DFT results

At the r²SCAN ΔSCF on r²SCAN+rVV10 geometries level, an N atom (in C6H16HfN2; bonded to 2 C and Hf) of the adsorbed product of the step O-H* + O-Hf(NEtMe)3* → (O)2Hf(NEtMe)2* + HNEtMe (earlier: Hf(NEtMe)4 binds at O-H and loses NEtMe as HNEtMe) on a-InGaZnO4 (6.9 OH/nm²) (0.86 nm⁻² coverage) (remark: its lab check passed, but had no case like this; one small patch, and a learned potential made the glass; the surface is metastable, as it has a lower form; the product may have lower forms) shows an E_B(N 1s) (adsorbate-free surface E_vac = 0, calibrated to one experimental line) of 402.87 eV.
According to r²SCAN+rVV10, dual cation-doped m-ZrO2 (P21/c) with La on 6.25% and Sc on 6.25% of cation sites and charge-compensating vacancies on 3.12% of O sites (zero pressure, one Zr28La2Sc2O62 SQS) has an effective coordination number around La of 7.0, an average first-shell bond length of La of 2.412 angstrom, an effective coordination number around Zr of 6.5, an average first-shell bond length of Zr of 2.139 angstrom, an effective coordination number around Sc of 5.7 and an average first-shell bond length of Sc of 2.114 angstrom.
At the r2SCAN meta-GGA level, vacancy-assisted yttrium migration in NiAl (Pm-3m) (substitutional on the Al site, paired with V_Al) (remark: not checked against measurements; in the lowest pair an atom of Ni has filled the Al vacancy and left its own site empty) shows an impurity–vacancy binding energy (positive if attractive) of 0.93 eV.
At the r²SCAN+rVV10 level, the band of the O-H stretch of hydrogen-bonded OH bonded to two Hf (the higher in wavenumber of 2 such; one mode per cell) at the reacting site after the step O-H* + MoF6 → O-MoF5* + HF on hydroxylated (-111) surface of monoclinic HfO2 with 2.3 terminal OH/nm² and 2.3 bridging OH/nm² (simulation cell of 1.3 nm²) (remark: not checked against measurements; other bonds also changed, which the equation doesn't show; the product may have lower forms) shows an out-of-plane IR intensity per cell of 68 km/mol.
According to PBE0-D3(BJ)//ωB97X-D3(BJ), the reactant complex of the gas-phase protolysis Al(C2H5)3 + CH3SH → Al(C2H5)2(CH3S) + C2H6 (singlet) (remark: not checked against measurements) has an enthalpy relative to the separated reactants at 298 K of -65.1 kJ/mol.
At the PBEsol on HSE06 geometries level, a tantalum-for-tin substitution paired with a zinc-for-tin substitution in cassiterite (SnO2) (charge 0, spin 1/2, about Cs symmetry, nucleus: Sn with 6 O at 2.01 to 2.14 Å, 2.14 Å from the atom with the most spin) shows a ∫(ρ↑ − ρ↓) dV over the atom's Voronoi cell of -0.006 electrons.
At the LAK on r²SCAN geometries level, an O atom (bonded to 2 In and 1 Ga; 3.45 Å from the defect) at two interstitial H from a split H2 (charge 0; as one H on metal and a hydroxyl; the metals nearest to either H are In at 1.7 Å, Ga at 2.5 Å, In at 2.7 Å, In at 2.8 Å and In at 3.0 Å) in amorphous In-Ga oxide (In:Ga = 2:1) (remark: such values missed their lab check; a learned potential made the glass) shows an electric quadrupole coupling constant C_Q of the O-17 nucleus of 4.57 MHz.
According to r2SCAN meta-GGA, Pb_Si at a 60-degree perfect dislocation in Si (Fd-3m) (Burgers vector 1/2⟨110⟩, line along ⟨110⟩, glide plane (111), core structure: glide set, with a 5/7 ring and its core atoms paired along the line, one defect per 15.4 Å of line) (remark: this method missed its lab check; the clean dislocation would itself be charged) has a defect–dislocation binding energy for q = 0, positive for attraction of 1.02 eV.